DFT results

We ran r2SCAN+rVV10 on the band of the rock of CH3 bonded to N (mixed with the rock of CH3 bonded to C; the lower in wavenumber of 2 such; 3 modes per cell) at the reacting site before the step O-H* + (O)2Hf(NEtMe)2* → (O)3Hf(NEtMe)* + HNEtMe (earlier: Hf(NEtMe)4 binds at O-H and loses NEtMe as HNEtMe, then the grafted group loses NEtMe as HNEtMe to another O-H) on amorphous SiO2 with 4.1 OH/nm² (1.5 nm² cell) (remark: not checked against measurements; one small patch, and a learned potential made the glass) and found that its infrared intensity (per cell, field normal to the surface) is 8.1 km/mol. We ran rev-vdW-DF2 on the band of the Si-Cl stretch of Cl bonded to Si (one mode per cell) at the reacting site after the step Si-H* + HfCl4 → Si-Cl* + HfHCl3 on Si(100)-(2×1):H with one H bonded to each Si of every dimer (1.2 nm² cell) (remark: not checked against measurements; the product may have lower forms) and found that its infrared intensity (per cell, field normal to the surface) is 24 km/mol. We ran DFT (PBEsol) on the band of the symmetric Ru-Si stretch of Si bonded to two C and three Ru (mixed with the motion of the slab's own bonds; one mode per cell) at the reacting site after the step SiMe3* → SiMe2* + Me* (earlier: SiMe3(NMe2) dissociates at its bond to NMe2) on clean Ru(0001) surface (1.0 nm² cell) (remark: not checked against measurements; the product may have lower forms) and found that its infrared intensity (per cell, field normal to the surface) is 1.0 km/mol. When the band of the Hf-N stretch of NH2 bonded to Hf (one mode per cell) at the reacting site before the step N-Hf(NH2)(NEtMe)2* + NH3 → N-Hf(NH2)2(NEtMe)* + HNEtMe (earlier: Hf(NEtMe)4 binds at N-H and loses NEtMe as HNEtMe, then NH3 replaces the grafted group's NEtMe with NH2, releasing HNEtMe) on β-phase Si3N4 (0001) surface with areal densities of 6.0 NH2/nm² and 6.0 NH/nm² (1.5 nm² cell) is calculated with r2SCAN+rVV10 (remark: not checked against measurements; less sure, as it couples to atoms that were held), the infrared intensity (per cell, field normal to the surface) is 1.3 km/mol. We ran rev-vdW-DF2 on the band of the bend of CH bonded to two C and O (mixed with the umbrella of CH3 bonded to C; 2 modes per cell) at the reacting site after the step O-AlMe(OiPr)* + H2O → O-Al(OH)(OiPr)* + CH4 (earlier: AlMe2(OiPr) monomer binds at O-H and loses Me as CH4) on amorphous InGaZnO4 with 6.9 OH/nm² (1.2 nm² cell) (remark: not checked against measurements; one small patch, and a learned potential made the glass; the product may have lower forms) and found that its infrared intensity (per cell, field normal to the surface) is 0.3 km/mol. We ran DFT (PBEsol) on the band of the bend of OH bonded to Hf (one mode per cell) at the reacting site before the step O-H* + TaCl5 → O-TaCl4* + HCl on hydroxylated monoclinic HfO2(-111) slab carrying 2.3 bridging and 2.3 terminal OH groups per square nanometer (1.3 nm² cell) (remark: not checked against measurements) and found that its infrared intensity (per cell, field normal to the surface) is 16 km/mol. When the band of the antisymmetric deformation of GeH3 bonded to Ge (2 modes per cell) at the reacting site after the step GeH4(g) → GeH3* + H* (at the two atoms of one dimer (bare Ge and bare Ge)) on bare Ge(001)-2×1 (2.6 nm² cell) is calculated with r2SCAN+rVV10 (remark: not checked against measurements; the product may have lower forms), the infrared intensity (per cell, field normal to the surface) is 2.2 km/mol.